DFT results

We ran DFT (r2SCAN) on the titanium iron germanide Ti6FeGe2 (space group P-62m) and found that its V/N is 15.6 Å^3/atom.
We ran r2SCAN+U on K3NiBrF6 (space group P4/mbm) and found that its V/N is 18.4 Å^3/atom.
We ran DFT (r2SCAN) on SrZn(SeO4)2 (space group R-3) and found that its V/N is 12.8 Å^3/atom.
When Li8LuO6 (space group R-3) is calculated with DFT (r2SCAN), the V/N is 9.1 Å^3/atom.
We ran r2SCAN+rVV10 on Rb2TeSe2 (space group Cmc2_1) and found that its V/N is 34.5 Å^3/atom.
When HfRuPtGa (space group I-4m2) is calculated with DFT (r2SCAN), the V/N is 15.7 Å^3/atom.
When FeCoPt intermetallic (space group Imm2) is calculated with DFT (r2SCAN), the V/N is 13.0 Å^3/atom.
When the magnesium indium vanadium fluoride MgIn2VF6 (space group Fm-3m) is calculated with r2SCAN+U, the V/N is 14.1 Å^3/atom.